First-principles data

r2SCAN gives a neutral O vacancy (next to 2 Ti) in Ba3 O9 Pb1 Ti2 [P-3m1] (30-atom cell, from the pure elements) an E_f of 1.88 eV.